Calculated properties

Calculations on Gd2VO5 [C2/c] with r2SCAN+U yield a V/N of 15 Å3/atom. Calculations on Ba3Ca2O5 [P3] with r²SCAN yield a V/N of 19 Å3/atom.